Calculations on C42H22O2N6S8 (P-1, #2) with G0W0 with the Bethe-Salpeter equation (from r2SCAN) yield an energy of the lowest direct exciton by G0W0 and the Bethe-Salpeter equation of 1.84 eV, a calculated binding energy of the exciton that the optical gap counts of 0.38 eV and a binding energy of the lowest singlet exciton on G0W0's levels of 0.38 eV.

Calculations on strontium hexafluorosilicate (R-3, #148) with G0W0 with the Bethe-Salpeter equation (from r2SCAN) yield an energy of the lowest direct exciton by G0W0 and the Bethe-Salpeter equation of 11.24 eV and a calculated binding energy of the exciton that the optical gap counts of 1.75 eV.